Calculated properties

At the DFT-PBEsol level, K2TiF4Cl2 (space group C2/m) shows a compression modulus of 19 GPa.